Compound & Space group & Case & Method & Remark & Result \\
\hline
tetragonal ordered In0.5Al0.5P & #115 & Er replacing Al, with the pure elements as reservoirs & rev-vdW-DF2 with HSE06 band edges & the guest's 4f shell is frozen; not checked against measurements & defect formation enthalpy with the Fermi energy at midgap -0.13 eV; lowest-formation-energy charge state at midgap 0.00 e \\
(0001)-oriented beta-Si3N4 with surface concentrations of 6.0 NH2/nm2 and 6.0 NH/nm2 & - & reaction N-H* + SiH3Me → N-SiH2Me* + H2 (first ligand exchange), 1.50 nm² cell & transition-state theory on HSE06-D3(BJ)//r2SCAN+rVV10 & r2SCAN+rVV10 missed its lab check on barriers & base-10 logarithm of the forward reaction rate (s⁻¹ per vacant site) for the gaseous reactant at 1 Torr and 100 °C -11.7; base-10 logarithm of the forward reaction rate (s⁻¹ per vacant site) for the gaseous reactant at 1 Torr and 200 °C -8.8; base-10 logarithm of the forward reaction rate (s⁻¹ per vacant site) for the gaseous reactant at 1 Torr and 300 °C -6.9; base-10 logarithm of the forward reaction rate (s⁻¹ per vacant site) for the gaseous reactant at 1 Torr and 400 °C -5.6; common logarithm of the rate coefficient in s⁻¹ for reaction from the adsorbed state at T = 100 °C -6.3; common logarithm of the rate coefficient in s⁻¹ for reaction from the adsorbed state at T = 200 °C -2.6 \\
single Pd_Si substitutional defect in the first atomic layer of tetragonal MoSi2(110) with mixed Mo/Si termination & - & - & rev-vdW-DF2 & - & height h of Pd above the top atoms of the bare surface 0.37 Å; distance of Pd from the ideal lattice position 0.37 Å; distance between Pd and the closest Si atom 2.64 Å; distance between Pd and the closest Mo atom 2.65 Å; net charge on palladium (Bader partitioning) -0.46 e; maximum host-atom displacement 0.04 Å \\
ZnO (P63mc) with Br on 1.39% of the O sites (5.9×10²⁰ cm⁻³) & - & periodic array of neutral dopants, at the undoped r2SCAN lattice, no spin-orbit coupling & r²SCAN & not checked against measurements & electron Fermi energy (EF − Ec) from the unperturbed host band structure at the same carrier concentration 0.869 eV; g(EF) of the undoped host in the rigid-band model at equal electron concentration 1.4e+21 per eV per cm³ \\